Calculated properties

Calculations on orthorhombic La2PdSi3 (Pmm2) (+1% biaxial strain in the (001) plane) with GGA-PBEsol yield a lowest zone-centre optic mode frequency (negative when imaginary) of 87.53 cm^-1.
Calculations on tetragonal Mg5ZnO6 (P4/mmm) (+1% biaxial strain in the (001) plane) with PET-MAD-S 1.6 (machine-learned potential) yield a strain energy per atom of 1.893 meV per atom and a mean in-plane normal stress in the tension-positive convention of 3.156 GPa.
With PET-OMAD-S (machine-learned potential), we obtain for TiNbRu2 (P4/mmm) (+2.4% shear strain between [100] and [001]) (remark: without LO-TO splitting) a highest optical phonon frequency at Γ of 253 cm^-1.
Calculations on tetragonal Ba2Zn2AsSbF2 (P4mm) with HSE yield a computed E_g (direct) of 0.558 eV.
With r²SCAN, we obtain for monoclinic MgSe (magnesium selenide) (Cm) a V/N of 26.3 Å3/atom.
With r²SCAN, we obtain for AlB2-type titanium diboride (-0.75% uniaxial strain along [11-20]) a lowest zone-centre optic mode frequency (negative when imaginary) of 518.5 cm^-1.
With r²SCAN, we obtain for trigonal La3LuO6 (P3m1) (at 10 GPa) a computed E_g (direct) of 4.375 eV.
Calculations on trigonal AuNiSb2 (P-3m1) with vdW-DF-C09 yield a mean density of states in a window of roughly ±0.2 eV centred on E_F of 0.429 states/eV per atom and a mean Fermi speed of 6.832 10⁵ m/s.
With GGA-PBEsol, we obtain for monoclinic Mg2Ge2P3As (C2) a formation energy from the elements of -0.28 eV atom⁻¹.
Calculations on MnRhPtGa (F-43m) with r²SCAN yield a D_calc of 12.36 g/cm3, an average nearest-neighbor distance of 2.642 angstrom, a lattice parameter a of 6.101 angstrom and a Ga-site bond length averaged over the 8 nearest neighbours of 2.642 angstrom.
With optB88-vdW, we obtain for Sr2Ga3Al5 (P-4m2) (remark: doubtful: it includes the strain energy of another functional's geometry) a formation energy from the elements of -0.39 eV atom⁻¹.
Calculations on monoclinic Mg2La2Ag3AuGa2 (C2) with HSE yield a formation energy from the elements of -0.41 eV atom⁻¹.
Calculations on monoclinic Rb2LiIrI4Br2 (C2/m) with GGA-PBEsol yield a harmonic mean of the directional hole effective masses of 1.720 m_e, a Γ-point frequency of the computational cell's topmost phonon branch of 320.9 cm^-1 and a formation energy referenced to the P-3m1 phases of Rb2LiIrBr6 and Rb2LiIrI6 of -0.367 meV per atom.
With r²SCAN, we obtain for rhombohedral KHSe (R3m) a computed E_g (direct) of 3.251 eV.
With PBE0, we obtain for Ge4SSe2Te (R3m) a computed energy band gap of 1.06 eV.
With WC, we obtain for rhombohedral Ti5Si (R32) a formation energy from the elements of -0.32 eV atom⁻¹.